Calculated properties

Formula & System & Theory & Remark & Result \\
\hline
clean ruthenium (0001) surface & reaction Ru(tmm)(CO)3 → Ru(tmm)(CO)2* + CO* (Ru(tmm)(CO)3 = tricarbonyl(trimethylenemethane)ruthenium) at a full inhibitor layer of C6H6 (bound by C6H6 → C6H6*; 2.5 per nm²), 1.57 nm² periodic slab model & optB88-vdW//r2SCAN+rVV10 & not checked against measurements; includes a rearrangement of the surface; the inhibitors move aside, over an unknown barrier & energy of the adsorbed products relative to the separated reactants -2.29 eV \\
the reaction CH3C(C)N* → CH3CC* + N* on Mo(321) & - & optB88-vdW//rev-vdW-DF2 & not checked against measurements & energy of reaction with all species adsorbed separately -0.77 eV \\